Calculated properties

LDA predicts that Cu2InSb in Pmn2_1, No. 31 has a formation energy of 0.05 eV/atom.
SevenNet-l3i5 (machine-learned potential) predicts that HfGeZr2O8 in P1, No. 1 (superlattice with a 2 + 2 repeat) has a formation energy of -2.93 eV/atom.
PET-OMat-S (machine-learned potential) gives ordered In0.5Ga0.5Sb in P3m1, No. 156 a formation energy of -0.10 eV/atom.
GGA-PBE predicts that Ir2Pd3 in Immm, No. 71 (remark: doubtful: it includes the strain energy of another functional's geometry) has a formation energy of 0.18 eV/atom.
r²SCAN predicts that ordered Ta0.5Nb0.5C in P-6m2, No. 187 (remark: doubtful: it includes the strain energy of another functional's geometry) has a formation energy of -0.27 eV/atom.
GGA-PBE predicts that ordered Ba0.5Sr0.5F2 in P4/nmm, No. 129 (superlattice with a 2 + 2 repeat) has a formation energy of -3.87 eV/atom.
rSCAN gives HfPdCdZn in Pmmm, No. 47 (remark: doubtful: it includes the strain energy of another functional's geometry) a formation energy of -0.27 eV/atom.
r²SCAN gives CsSnClBr2 in P4/mmm a formation energy of -1.51 eV/atom.
rSCAN gives AuBiPCl in R3m (remark: doubtful: it includes the strain energy of another functional's geometry) a formation energy of -0.05 eV/atom.
GGA-PBE gives BaSrTiRuO6 in P4mm, No. 99 (superlattice with a 1 + 1 repeat) a formation energy of -2.46 eV/atom.
GGA-PBEsol gives CsLuScCAs in P4mm, No. 99 (superlattice with a 2 + 2 repeat) a formation energy of -0.39 eV/atom.
GGA-PBEsol gives PbSnSeS in P4/mmm a formation energy of -0.49 eV/atom.
SevenNet-0 (machine-learned potential) predicts that Sc2TaNbO8 in Pmmm, No. 47 (superlattice with a 1 + 1 repeat) has a formation energy of -3.10 eV/atom.
WC gives Pd2GeSi in Pmc21 a formation energy of -0.50 eV/atom.
GGA-PBEsol gives In4AsPSb2 in Pc, No. 7 (superlattice with a 2 + 2 repeat) a formation energy of -0.10 eV/atom.
GGA-PBE gives a sheet of GeSb2Se4 (remark: doubtful: it includes the strain energy of another functional's geometry) a formation energy of -0.23 eV/atom.
PET-OMAD-S (machine-learned potential) predicts that Si3GeSn2 in I-4m2 has a formation energy of 0.12 eV/atom.
GGA-PBEsol gives MnP in Pnma, No. 62 a formation energy of -0.74 eV/atom. In the lab, it shows a formation enthalpy of -27 kcal/mol (298 K).
PBE+D3 gives a freestanding sheet of InS (remark: doubtful: it includes the strain energy of another functional's geometry) a formation energy of -0.56 eV/atom.
GGA-PBE gives PdPtGe2 in P21/c (2 + 2 superlattice) a formation energy of -0.47 eV/atom.
SevenNet-0 (machine-learned potential) predicts that TaSbNb2C2S2 in Pmm2, No. 25 (superlattice with a 1 + 1 repeat) (remark: doubtful: it relaxed to a cell whose proportions differ from the given one's by over 8%) has a formation energy of -0.31 eV/atom.
PW91 predicts that InB2P2As in I-4m2, No. 119 (remark: doubtful: it includes the strain energy of another functional's geometry) has a formation energy of 0.05 eV/atom.
PBEsol+D3 gives ordered Si0.5Ge0.5C3 in P-4m2, No. 115 (superlattice with a 2 + 2 repeat) a formation energy of 0.63 eV/atom.
GGA-PBEsol gives double perovskite Ba2MnWO6 a formation energy of -2.53 eV/atom.